Simulation summary

We ran PBEsol on Ti₂VW₃ (P4/mmm) and found that its bulk elastic modulus is 219 GPa.
We ran MACE-MPA-0 (machine-learned potential) on V₄Mn₃Ru (Pmmm) and found that its frequency of the lowest Γ-point optical mode (negative values denote imaginary frequencies) is 119.6 cm^-1.
We ran BEEF-vdW on TiMo4Al (C2/m) (+0.75% uniaxial strain along [001]) and found that its DOS within ~0.2 eV of EF is 0.835 states/eV per atom.
We ran PET-OMAD-S (machine-learned potential) on CaPb₂S₃ (I4/mmm) and found that its frequency of the lowest Γ-point optical mode (negative values denote imaginary frequencies) is 35.53 cm^-1.
We ran HSE06 on V5CoSi2 (P-4m2) (remark: doubtful: it includes the strain energy of another functional's geometry) and found that its enthalpy of formation is -0.49 eV/atom.
We ran SevenNet-l3i5 (machine-learned potential) on LiCu2F6 (P321) and found that its volume per atom is 10.8 Å³/atom.
We ran PBEsol on YAg₂Al₂ (I4/mmm) and found that its volume per atom is 19.6 Å³/atom.
We ran LDA on CoPtAg2Al4 (P4mm) and found that its total magnetic moment per atom is 0.03 μ_B/atom.
We ran MACE-MPA-0 (machine-learned potential) on Hf₂Ni₂Zn₃ (C2/m) and found that its bulk elastic modulus is 129 GPa.
We ran r2SCAN on RuRhCo₂Al₄ (I4/mmm) (+0.75% isotropic strain within the (001) plane) and found that its strain along the (001) plane normal is -0.471 %.
When CuInSn (P4mm) (at 1 GPa) is calculated with PBEsol, the volume change is -1.466 %.
When Pd₄Mg₃Al (P4/mmm) (ordered P4/mmm structure with 50% unlike-atom pairs) is calculated with r2SCAN, the DOS within ~0.4 eV of EF is 0.352 states/eV per atom and the ΔE vs. Im3̄m order is -3.069 meV/atom.
When NiCo₂CuSn₂ (Immm) is calculated with PET-OMat-S (machine-learned potential), the frequency of the lowest Γ-point optical mode (negative values denote imaginary frequencies) is 82.39 cm^-1.
When Hf₄Ru₃Zn (P4/mmm) is calculated with HSE03+SOC, the DOS within ~0.2 eV of EF is 0.156 states/eV per atom.
We ran HISS on Sr₆IrO (P3̄1m) (uniaxial strain ∥ [0001]: -0.8%) and found that its DOS within ~0.2 eV of EF is 0.556 states/eV per atom, its E_strain is 0.505 meV/atom and its σ (uniaxial, tension positive) is -0.517 GPa.
We ran PBEsol on Cu₂ZnSnSSe₃ (P1) (uniaxial strain ∥ [001]: -1%) and found that its volume per atom is 21.8 Å³/atom.
We ran mBEEF on ordered Hf₀.₅Ti₁.₅CoAu (Cm) (at 5 GPa) and found that its DOS within ~0.4 eV of EF is 0.754 states/eV per atom.
We ran HSE06@PBE on KSnAs (P6₃mc) (with the lattice vectors of KSnSb) and found that its theoretical min. direct gap is 0.660 eV.
When Ti5Mg3 (Cmmm) is calculated with PBEsol (remark: without LO-TO splitting), the highest Γ-point phonon frequency is 333 cm^-1.
When TiNi3 (Pmmn) (at 15 GPa) is calculated with r2SCAN (remark: doubtful: the average over energy may be far from the value at the Fermi level itself, and can even change the other way), the DOS within ~0.2 eV of EF is 0.417 states/eV per atom.
When CuZn₂P₂O₈ (P1̄) is calculated with HSE06, the total magnetic moment per atom is 0.08 μ_B/atom.
When HfFe₄Pd (F4̄3m) is calculated with HSE06, the total magnetic moment per atom is 1.73 μ_B/atom.
When CaV₂O₆ (C2/m) (+1.2% isotropic strain within the (001) plane) is calculated with DD-r2SCANH, the theoretical energy gap is 5.47 eV.
When L10 AuAg (P4/mmm) is calculated with PBEsol (remark: doubtful), the ⟨dNN⟩ is 2.877 Å, the a is 2.889 Å and the c-axis lattice parameter is 4.052 Å.